[ωB97M-V//r2SCAN+rVV10] ClF on hydroxylated α-cristobalite SiO2(101) with 4.9 Q3 silanols per nm², molecularly adsorbed at 0.61 per nm² (remark: the same calculation in r2SCAN+rVV10 missed its lab check): E_slab+ads − E_slab − E_ads,free = -0.36 eV
[HSE06-D3//r2SCAN+rVV10] SiH4 on the chlorinated monoclinic HfO2(-111) slab, terminal Cl at 2.3 nm⁻² and bridging Cl at 6.9 nm⁻², molecularly adsorbed at 0.76 per nm² (remark: not checked against measurements): E_slab+ads − E_slab − E_ads,free = -0.27 eV
[HSE06-D3//r2SCAN+rVV10] CH3I adsorbed on hydroxylated α-Al2O3(0001), with 15.3 bridging OH per nm², coverage 0.73 per nm², intact (remark: not checked against measurements): E_slab+ads − E_slab − E_ads,free = -0.52 eV
[r2SCAN+rVV10] pyrrole adsorbed on Si(100)-(2×1), with one OH and one H on each dimer, and every OH on the same side of the row, molecularly adsorbed at 0.85 per nm² (remark: not checked against measurements): E_slab+ads − E_slab − E_ads,free = -0.62 eV